Calculated properties

[HSE06 hybrid DFT] (11-20)-oriented Sc4HfAl2 surface [R-3m], film thickness 9.6 Å: computed band-gap energy = 0.00 eV
[GLLB-SC] Ga2AlB2As5 [Cm]: computed band-gap energy = 0.97 eV
[r2SCAN meta-GGA] YAsS [Pnma], (010) surface, 3.8 Å film: computed band-gap energy = 0.56 eV
[HSE06 hybrid DFT] (11-20)-oriented GaAl3AsSb3 surface [P3m1], film thickness 6.4 Å: computed band-gap energy = 1.18 eV
[HSE06 hybrid DFT] (11-20)-oriented FeIr2 surface [P-3m1], film thickness 4.0 Å: computed band-gap energy = 0.00 eV
[HSE06 hybrid DFT] (100)-oriented Cu2AlBS4 surface [I-4], film thickness 10.1 Å: computed band-gap energy = 1.77 eV
[DD-r2SCANH] Na2NiO3 [C2/m]: computed band-gap energy = 2.46 eV
[HSE12s] (010)-oriented YC surface [C2/m], film thickness 5.2 Å: computed band-gap energy = 0.00 eV
[GGA-PBEsol] Cu4CaCdSi2Te8 [Amm2]: computed band-gap energy = 0.30 eV
[HSE06 hybrid DFT] CdZnS2, (110)-oriented slab, ~10 Å slab cut parallel to {21-30} of the hexagonal parent structure, with Te occupying the outermost S sites: computed band-gap energy = 2.26 eV
[HSE06 hybrid DFT] GeO2 [Pnma]: computed band-gap energy = 5.06 eV [experimental value: GeO2 (rutile, P42/mnm): band gap = 4.68 eV]
[HSE06 hybrid DFT] (100)-oriented CoIn5 surface [I4/mcm], film thickness 6.9 Å: computed band-gap energy = 0.00 eV